Simulation summary

crystal & symmetry & case & theory & remark & result \\
\hline
monoclinic ZrO2 & P21/c & C on O's site next to Ge on Zr's site, charge -1, spin 1/2, on the O site with 4 Zr at a mean 2.21 Å, about C1 symmetry, nucleus: Ge with 3 O at 1.81 to 1.87 Å and 1 C at 1.91 Å, part of the defect, 1.91 Å from the atom with the most spin & HSE06 & this charge is never the stable one; the isotropic part lacks core polarization & ⁷³Ge isotropic HF parameter a 31.1 MHz; ⁷³Ge axial hyperfine parameter b (defined by A∥ = a + 2b) -0.70 MHz \\
clean Ge(001)-2×1 & - & reaction SnCl2(g) → SnCl2* (addition to dangling bonds; the Sn atom bridges the two sites) at the two atoms of one dimer (bare Ge and bare Ge), 2.56 nm² cell & r2SCAN+rVV10 & - & r(Sn-Ge) of the shorter of the two newly formed bonds in the final state 2.67 angstrom; d(Sn–Ge) in the product (longer of the two new bonds) 2.70 angstrom \\
gas-phase dissociation NiH(iPr-amd)⁺ → Ni(iPr-amd)⁺ + H & - & iPr-amd: N,N'-diisopropylacetamidinato & ωB97M-V//ωB97X-D3(BJ) & not checked against measurements; a ground state's spin is unsure & D(0 K) 1.66 eV \\
Cl dopant at the O site of amorphous In-Ga-O with cation ratio In:Ga = 3:1 & - & site average & r2SCAN & a learned potential made the glass; not checked against measurements & V_O filling energy per ½Cl$_2$ (charge +2 vacant, +1 occupied, ε$_F$ at the CBM, negative if energy is released) -1.14 eV \\
SiH$_3$SiHSiH$_3$ adsorbed on F-precovered (16.3 nm⁻²) Si-terminated NbSi$_2$(10$\bar{1}$2) & - & lateral cell area: 1.53 nm² & rev-vdW-DF2 & this method missed its lab check on clean surfaces; the surface itself rearranges; the layer rearranges into a lower form than its reference; an adsorbed state may be short-lived; the layer has a lower arrangement that the search missed; may include a further rebuilding of the surface & weakening of adsorption relative to the clean surface (positive if weaker) 1.30 eV \\
monoclinic HfO2 & P21/c & Hg on Hf's site, charge -1, spin 1/2, about C1 symmetry, nucleus: O with 2 Hf at 2.06 to 2.08 Å and 1 Hg at 2.21 Å, with the most spin & PBEsol on HSE06 geometries & - & a$_{iso}$(¹⁷O) -34.1 MHz; anisotropic ¹⁷O hyperfine coupling constant b (A∥ = a + 2b) -43.3 MHz; ¹⁷O NQCC -6.00 MHz; net unpaired spin inside the atomic Voronoi polyhedron 0.276 electrons \\
bare Pt(111) & - & C atom (bonded to H and 2 C, and to Pt of the surface) of intact adsorbed acetylacetone (enol), coverage 0.94 per nm² & PBEsol ΔSCF on r2SCAN+rVV10 geometries & not checked against measurements & core-level C 1s binding-energy shift (relative to C bonded to H and 2 C in gaseous Hacac, after adding the adsorbate-free surface's work function) -0.24 eV \\
In-Ga-Zn oxide (amorphous, 4:2:3 metal atomic ratio) & - & O atom (bonded to 2 In and 1 Ga; 2.55 Å from the defect) at an O vacancy holding one H (charge -1; as H on metal; the missing O was bonded to 2 In and 1 Ga; nearest metals In at 1.8 Å, In at 1.8 Å, Ga at 2.1 Å, In at 3.1 Å and Ga at 3.2 Å) & HSE06 on r2SCAN geometries & such values missed their lab check; a learned potential made the glass; it may ionize in a larger cell; metals trap two of the electrons, and in HSE06 such forms are almost never as stable as charge +1 & ¹⁷O QCC (C_Q) 4.46 MHz \\
first transition state in the aqueous cleavage of the Si-O bond of Si(OSiH3)2(O⁻)-OSiH3 (a cluster model of SiO2 in an alkali) by F⁻ & - & 3 further explicit waters, etchant at 1 mol/L, associative path; at this point: Si-F forms & B3LYP-D4/C-PCM & continuum solvation is poor at so high a charge & Si–O(leaving group) distance 1.740 angstrom; imaginary frequency (absolute value) 142 cm^-1; silicon–fluorine separation along the forming bond 2.091 angstrom; angle between the forming bond and the leaving-group bond 170 degrees \\
otherwise H-saturated Si(110) surface & - & band of the bend of SiH bonded to three Si (4 modes per cell) beside the reacting site before the step AsH3(g) → AsH2* + H* (at two bonded surface atoms (bare Ge and bare Ge)), A$_{cell}$ = 1.3 nm² & PBEsol & not checked against measurements; rough, from few k-points & infrared intensity per cell, sum of the two in-plane polarizations 1200 km/mol \\
α-quartz silicon dioxide & P3$_2$21, #154 & S dopant on an O site paired with an O interstitial, charge -1, spin 1/2, about C1 symmetry, nucleus: Si with 4 O at 1.59 to 1.64 Å, 2.89 Å from the atom with the most spin & HSE06 & this charge is never the stable one; the isotropic part lacks core polarization & A$_{iso}$(²⁹Si) 12.7 MHz; ²⁹Si anisotropic hyperfine parameter b (with A∥ = a + 2b) -0.35 MHz \\
β-Si$_3$N$_4$ (0001) surface without adsorbates & - & Al atom (bonded to 3 N of the surface) of reacted AlMe2(OiPr) (split into Al (on N), 2 × CH3 (on Si) and C3H7O (on Si)), adsorbed at an areal density of 0.67/nm² & r2SCAN on r2SCAN+rVV10 geometries & the surface is metastable, as it has a lower form; other products may be lower & ground-state partial charge on Al from Bader analysis 2.38 e; Bader charge on core-ionised Al, counting the hole's positive charge 2.51 e; Bader electron gain ΔN of the adsorbate in response to core ionization (overestimates the transferred charge) 0.71 \\
amorphous In-Zn-O with In:Zn = 1:1 & - & O atom (bonded to 1 In and 3 Zn; 3.26 Å from the defect) at interstitial H (charge -1; as a hydroxyl; nearest metals Zn at 2.3 Å, Zn at 2.5 Å, In at 2.8 Å, Zn at 3.3 Å and In at 3.3 Å) & r2SCAN & not checked against measurements; a learned potential made the glass; it may ionize in a larger cell; metals trap two of the electrons, and in HSE06 such forms are almost never as stable as charge +1; without the cell's charged background, about 0.2 eV higher per unit of positive charge; with the core hole its sign may differ & O 1s binding energy shift in the initial-state approximation, relative to the O mean in the pristine film -0.26 eV; O 1s binding energy shift in the initial-state approximation, relative to the same atom without the defect -0.17 eV \\
aqueous TaO(OH)$_2$-OTaO(OH)$_2$ + HF reaction (Ta–O cleavage, Ta$_2$O$_5$ cluster model) & - & microsolvated by 2 extra waters, 1 mol/L etchant, metal binds the entering ligand first & LC-ωPBE-D3(BJ)/SMD//B3LYP-D4 & this method missed its lab check; the vibrations don't confirm a saddle; the metal has fewer neighbors than in many solids, so may react far more easily than its film; the metal may hold too few waters; ωB97M-V's barriers on metals are below measured ones; forms with a further bridge, which can be much lower, were left out & ΔG‡(25 °C, largest rise from reactants or any earlier minimum) 67.4 kJ mol⁻¹; log10 of the pseudo-first-order Eyring rate constant per bond in s⁻¹ at 25 °C and 1 mol/L etchant 1.0 \\
HCl-induced splitting of the Si–N bond in a water-solvated silicon nitride cluster (Si(NH$_2$)$_2$F-NHSiH$_3$) & - & reactants plus 3 explicit H2O, preformed etchant complex conc. 1 M, associative mechanism & LC-ωPBE-D3(BJ)/SMD//B3LYP-D4 & this method missed its lab check; probably overstates the barrier, as another protonated group would leave first; another of the molecules may react from a side branch more easily; ωB97M-V's Si-N barriers are far below those from measured etch rates & ΔG‡(25 °C, largest rise from reactants or any earlier minimum) 76.8 kJ mol⁻¹; base-10 logarithm of the per-bond Eyring rate in s⁻¹ at 25 °C and a pre-associated etchant concentration of 1 mol L⁻¹ -0.7 \\
Re/Cu(111) (single adatom) & - & - & transition-state theory on r2SCAN+rVV10 & this method missed its lab check on barriers; only a scale, as the barrier is under 3 kT & single-path hopping rate in the most favorable direction at 25 °C 5.1e+11 s⁻¹; single-path hopping rate in the most favorable direction at 100 °C 6.1e+11 s⁻¹; single-path hopping rate in the most favorable direction at 250 °C 7.4e+11 s⁻¹; single-path hopping rate in the most favorable direction at 400 °C 8.2e+11 s⁻¹ \\
pristine (101) facet of anatase TiO$_2$ & - & Mo atom (bonded to 6 F, and to O of the surface) of intact adsorbed MoF6, adsorbed at an areal density of 0.86/nm² & HSE06 ΔSCF on r2SCAN+rVV10 geometries & not checked against measurements; at best metastable, as a reacted form is lower; less sure, as electrons probably drifted into a level that the hole pulls down; less sure for a transition metal in a compound & Mo 3d5/2 core-level shift with respect to Mo bound to 6 F atoms in gaseous MoF$_6$ -3.21 eV \\
amorphous In-Zn-O with In:Zn = 2:1 & - & O atom (bonded to 2 In and 2 Zn; 2.86 Å from the defect) at an O vacancy (charge +2; the missing O was bonded to 1 In and 3 Zn; nearest metals Zn at 1.8 Å, Zn at 2.0 Å, In at 2.7 Å, Zn at 2.7 Å and In at 3.3 Å) & r2SCAN & such values missed their lab check; a learned potential made the glass & ¹⁷O QCC (C_Q) 2.97 MHz; quadrupolar asymmetry parameter η$_Q$ 0.49 \\
interstitial Cl in amorphous InGaZnO4 of low density (4.75 g/cm³) & - & mean over sites & r2SCAN & a learned potential made the glass; not checked against measurements; a lower hop is often missed; one hop doesn't show how mobile it is & lowest E$_m$ for one Cl hop, q = -1 0.77 eV \\
atomic I adsorbed on Si-terminated Mo3Si(110) precovered with 7.4 Br per nm² & - & 1.35 nm² cell & optB88-vdW//rev-vdW-DF2 & the same calculation in rev-vdW-DF2 missed its lab check on clean surfaces; the layer rearranges into a higher form than its reference, and a lower one may exist & energy of adsorption (negative = exothermic) -1.37 eV; weakening of adsorption relative to the clean surface (positive if weaker) 1.17 eV \\
amorphous Ga-Zn-O with Ga:Zn = 1:5 & - & Zn atom (bonded to 4 O; 3.98 Å from the defect) at an O vacancy (charge +2; the missing O was bonded to 4 Zn; nearest metals Zn at 2.1 Å, Zn at 2.4 Å, Zn at 2.6 Å, Zn at 3.0 Å and Ga at 3.2 Å) & r2SCAN & such values missed their lab check; a learned potential made the glass; includes a lasting rearrangement of the glass & electric quadrupole interaction constant C_Q(⁶⁷Zn) 16.8 MHz; quadrupolar asymmetry parameter η$_Q$ 0.36 \\
gaseous SnBrI3 & - & name: bromotriiodotin & binary-encounter-Bethe (BEB) theory on G0W0 levels//ωB97X-D3(BJ) & not checked against measurements & total ionisation cross section σ$_{ion}$ for 12 eV electrons 2.25 Å²; total ionisation cross section σ$_{ion}$ for 15 eV electrons 7.11 Å²; total ionisation cross section σ$_{ion}$ for 20 eV electrons 13.5 Å²; total ionisation cross section σ$_{ion}$ for 30 eV electrons 20.6 Å²; total ionisation cross section σ$_{ion}$ for 50 eV electrons 24.3 Å²; total ionisation cross section σ$_{ion}$ for 70 eV electrons 23.8 Å² \\
Si0.5Ge0.5(100)-(2×1), with one H on each dimer atom, then modified (added O: 3.3 per nm²) & - & recoil ejection of SiO2 from the surface, kick along the outward normal to the group SiO2 as a whole with ligands that it shared with its neighbours, which has 1 Si-Ge, 1 Si-O and 2 O-Si bonds to the surface and whose Si lies 2.69 Å below the highest atom, 1.22 nm² cell at 0 K & r2SCAN & on a coarse k-mesh that may miss the band edges & calculated initial band gap of the slab (before the kick) 1.84 eV \\
PH$_3$ adspecies on the Al termination of NiAl(100) & - & - & rev-vdW-DF2 & this method missed its lab check & energy of adsorption (negative = exothermic) -0.88 eV \\
gaseous Ti(CH2SiMe3)Cl3 & - & name: trichloro(trimethylsilylmethyl)titanium & G0W0@ωB97X-D3(BJ)//ωB97X-D3(BJ) & not checked against measurements & ionization energy of occupied level 7, counted from the highest, degenerate levels grouped 12.5 eV; ionization energy of occupied level 8, counted from the highest, degenerate levels grouped 13.0 eV; ionization energy of occupied level 9, counted from the highest, degenerate levels grouped 13.5 eV; ionization energy of occupied level 10, counted from the highest, degenerate levels grouped 13.8 eV; ionization energy of occupied level 11, counted from the highest, degenerate levels grouped 14.1 eV; ionization energy of occupied level 12, counted from the highest, degenerate levels grouped 14.5 eV \\
S on As's site with added H near the interface of Al2O3 on As-terminated In0.5Ga0.5As(001) & - & distance from interface 1 4.0 Å, within In$_{0.5}$Ga$_{0.5}$As, upper (001) face ending in As and adjoining Al$_2$O$_3$ & TASK & one site in one model; its depth differs with its charge; the same calculation in HSE06 missed its lab check & E(+2/0) − E$_V$, with E$_V$ of In$_{0.5}$Ga$_{0.5}$As 0.00 eV \\
amorphous Si:H at 10 at.% H concentration (cell composition H$_{12}$Si$_{108}$) & - & one CH4 molecule, at one cell's bottleneck, in a ring of 10 Si atoms, centred 2.05 Å from the nearest atom of the undisturbed glass, closest contact H to Si 1.78 Å, at the transition state & r2SCAN+rVV10 & a learned potential made the glass; bonds of the glass change; a lower path may be missing & 7th highest harmonic frequency from the guest-only partial Hessian 1330 cm^-1; 8th highest harmonic frequency from the guest-only partial Hessian 1210 cm^-1; 9th highest harmonic frequency from the guest-only partial Hessian 1170 cm^-1; 10th highest harmonic frequency from the guest-only partial Hessian 700 cm^-1; 11th highest harmonic frequency from the guest-only partial Hessian 570 cm^-1; 12th highest harmonic frequency from the guest-only partial Hessian 430 cm^-1 \\
gas-phase dissociation Sc(NMe2)2(OH) → Sc(NMe2)(OH) + NMe2 & - & - & PBE0-D3(BJ)//ωB97X-D3(BJ) & not checked against measurements & 0 K bond dissociation energy 3.57 eV \\
monoclinic gallia & - & Au dopant on a Ga site, net charge -2, at the Ga lattice position having 6 O atoms 1.94 to 2.07 Å away & r2SCAN & - & net Bader charge of one oxygen atom located 2.2 Å from the center of the defect, for the lower-valued of 2 kinds of site there -1.26 e; mean Bader charge on the 2 O atoms in the higher-valued of 2 groups at 2.2 Å from the defect centre -1.17 e; Bader effective charge of an individual O atom at a distance of 2.4 Å from the defect center -1.28 e; average net Bader charge of 2 oxygen atoms at a distance of 2.6 Å from the defect centre -1.29 e; average net Bader charge of 3 gallium atoms at a distance of 3.0 Å from the defect centre 1.88 e; average net Bader charge of 2 gallium atoms at a distance of 3.2 Å from the defect centre 2.00 e \\
aqueous Zr(OH)$_3$-OZr(OH)$_3$ + HF$_2$⁻ reaction (Zr–O cleavage, ZrO$_2$ cluster model) & - & microsolvated by 3 extra waters, 1 mol/L etchant, metal binds the entering ligand first & r2SCAN-D4/SMD//B3LYP-D4 & this method missed its lab check; includes the metal's uptake of water; the metal may hold too few waters; forms with a further bridge, which can be much lower, were left out & ΔG$_{RC}$ relative to isolated reactants (T = 25 °C) -60.2 kJ mol⁻¹; free energy of the Zr–F bond-forming transition state TS1 relative to the isolated reactants at 25 °C -43.4 kJ mol⁻¹; Gibbs free energy of the first intermediate (bond intact, new non-water ligand on the metal) relative to the separated reactants at 25 °C -111.9 kJ mol⁻¹; free energy of the second transition state (formation of the Zr–F bond) relative to the isolated reactants at 25 °C -80.4 kJ mol⁻¹; relative Gibbs energy ΔG of INT2 (bond uncleaved, incoming non-water group bound to the metal, 25 °C, separated reactants as zero) -145.9 kJ mol⁻¹; Gibbs energy of the third transition state relative to the separated reactants (Zr-O forms and Zr-O breaks, 25 °C) -103.1 kJ/mol \\
freestanding (101)-oriented Hf$_{0.5}$Zr$_{0.5}$O$_2$ thin film 8 cation layers thick, cut from the ferroelectric orthorhombic Pca2_1 phase & - & P ∥ c, alt. Hf/Zr planes, 1×2 cell, 1 O²⁻ per 74 Å² relocated from (−) face to (+) face & r2SCAN+rVV10 & not checked against measurements & average bond length in cation layer 7 from the positive polar surface 2.123 angstrom; average bond length in cation layer 8 from the positive polar surface 2.067 angstrom \\
reaction MoCp(CO)2(NO)* + O* → MoCp(CO)(NO)* + CO2* on Mo(110) precovered with 4.6 O per nm² & - & lateral cell area: 1.75 nm² & optB88-vdW//rev-vdW-DF2 & the same calculation in rev-vdW-DF2 missed its lab check on clean surfaces' barriers; the barrier may be too high, as the path starts above the reactants' lowest state & E$_a$ relative to separately adsorbed reactants 3.10 eV \\